Simulation summary

According to HSE06-D3(BJ) on r2SCAN+rVV10 geometries, a parallel bilayer of PtS2 on H-MoTe2 midway between AbA BcA and AbA CaB stacking (sites lettered from the bottom, anions in capitals, strained to a common lattice) (remark: not checked against measurements) has an electrostatic potential difference (vacuum above minus vacuum below) of -172.9 mV.
According to DD-r2SCAN, Ir in an interstitial position in β-Si<sub>3</sub>N<sub>4</sub> (in its lowest form at each charge) (remark: not checked against measurements) has a relaxation volume ΔV<sub>rel</sub> of the 0 charge state of 4.5 Å3.
According to scalar-relativistic MP2, an isolated pair of neutral Zn and Rh atoms (lowest electronic state found, relative to the separate atoms) (remark: not checked against measurements) has an interatomic potential at 2.2 Å of -1.366 eV.
At the rev-vdW-DF2//r2SCAN+rVV10 level, the reaction OH* + MeSO3H → O3SMe* + H2O (surface group's replacement) on amorphous SiO2 with 4.1 OH per nm² (1.45 nm² cell) (remark: not checked against measurements; one patch of a glass that a learned potential made) shows a binding energy before reaction (negative if bound) of -1.07 eV, an energy change on going from the separated reactants to the separated products of -0.37 eV, a best-site reaction energy including product desorption, from separated reactants to separated products (best of the sites found) of -0.40 eV, a reaction energy to the adsorbed product state, referenced to the separated reactants, before desorption of -0.88 eV and a desorption energy of the gas-phase product of 0.51 eV.
At the rev-vdW-DF2 level, cyclo[CCCH<sub>2</sub>CH<sub>2</sub>CCCH<sub>2</sub>CH<sub>2</sub>](ads) on Ir(211) shows a d(C_ads–Ir_surf), shortest of 2.09 Å and a longest intra-adsorbate C-C bond length of 1.59 Å.
At the transition-state theory on rev-vdW-DF2//r2SCAN+rVV10 level, HfCl4 adsorbed on a full inhibitor layer of (dimethylamino)trimethylsilane (bound by SiMe3(NMe2) → SiC5H14N* + ½ H2; 2.0 per nm²) on clean Cu(100) surface (1.01 nm² cell) (remark: not checked against measurements; it binds more strongly between the inhibitors; rates may be too high at low temperature; with estimated vibrations) shows an activation energy of non-dissociative desorption at 250 °C (Arrhenius) of 0.64 eV, a base-10 logarithm of the rate constant for desorption of the intact molecule in s⁻¹ at 150 °C of 8.3, a base-10 logarithm of the rate constant for desorption of the intact molecule in s⁻¹ at 250 °C of 9.8 and a base-10 logarithm of the rate constant for desorption of the intact molecule in s⁻¹ at 350 °C of 10.7.
At the ωB97X-D3(BJ) level, gaseous Sc(vinyl)Cl2 (name: dichloro(vinyl)scandium) shows a net Hirshfeld charge on the Sc atom of 0.64 e, a total Hirshfeld charge on the vinyl (C2H3) moiety of -0.11 e and a per-atom Cl Hirshfeld charge of -0.27 e.
At the rev-vdW-DF2 level, antiparallel bilayer ZrSe<sub>2</sub> with AbC AcB stacking (sites lettered from the bottom, anions in capitals, doped by two symmetric gates, carriers at 300 K, atoms held fixed, steps are vacuum above minus below, each extrapolated to the plane midway between the outermost atoms) (remark: the same calculation in r2SCAN+rVV10 missed its lab check) shows an electrostatic potential step at p = 3×10¹³ cm⁻² of 46.9 mV, an electrostatic potential step at p = 1×10¹³ cm⁻² of 59.9 mV, an electrostatic potential step at p = 0.3×10¹³ cm⁻² of 76.5 mV, a Δφ at zero carrier concentration of 89.0 mV, an out-of-plane potential step at electron sheet concentration n<sub>s</sub> = 0.3×10¹³ cm⁻² of 69.2 mV and an out-of-plane potential step at electron sheet concentration n<sub>s</sub> = 1×10¹³ cm⁻² of 43.2 mV.